First-principles data

- Ag4Hg2Sn2Se3STe4 (Cm): GGA-PBEsol heat of formation -0.14 eV/atom
- Al6AsP5 (Cm): DFT-LDA heat of formation -0.61 eV/atom
- MgTaVO6 (Cm): GGA-PBEsol heat of formation -2.68 eV/atom
- TiHf5Zr3 (P-62m): BLYP (remark: doubtful: it includes the strain energy of another functional's geometry) heat of formation 0.06 eV/atom